Calculated properties

Formula, Space group, System, Functional, Result
Hf1 N1 Zr1, "Pmn2₁, orthorhombic", "N-site C (CN), 1/8 substitution", r2SCAN, cell length a 3.289 Å; lattice constant b 5.388 Å; unit-cell parameter c 5.372 Å; avg. dopant–NN distance (6 neighbors) 2.277 Å; relative change in mean atomic volume 0.854 %
In2GaAlO6, P-6m2, -, PBEsol, cell length a 3.291 Å; unit-cell parameter c 11.97 Å
BP, I-4m2, "Ge substituting for B, under +1.5% of biaxial strain in the (001) plane, 1 in 16", PBE, cell length a 3.264 Å; unit-cell parameter c 4.584 Å; avg. dopant–NN distance (4 neighbors) 2.246 Å; relative change in mean atomic volume 1.446 %
Ge1 Sb4 Se8 Sn1, -, "Se-site As (AsSe) (site 4 of 8) in a sheet, 12.5% As-doped", PBE, cell length a 3.996 Å; lattice constant b 6.995 Å; z_max − z_min of the atomic positions 10.62 Å; avg. dopant–NN distance (3 neighbors) 2.784 Å; ΔA_atom/A_atom -2.077 %
Mg1 O4 Zn3, "Cm, monoclinic", -, PBEsol, cell length a 11.79 Å; lattice constant b 3.250 Å; unit-cell parameter c 5.601 Å; density 5.003 g/cm3; average nearest-neighbour interatomic distance 1.967 Å; cell angle beta (conventional cell) 118.4 deg
TiSnS3Se, P3m1, -, PBE+D3(BJ), cell length a 3.554 Å; unit-cell parameter c 11.64 Å
Ga1 Mg1 Ru1 Zr1, "F4̄3m, cubic", -, PBEsol, cell length a 6.428 Å; density 7.160 g/cm3; average nearest-neighbour interatomic distance 2.784 Å; shortest nearest-neighbor distance 2.784 Å
Ge6 Se5 Te1, "Cm, monoclinic", -, PBEsol, cell length a 7.028 Å; lattice constant b 11.87 Å; unit-cell parameter c 6.855 Å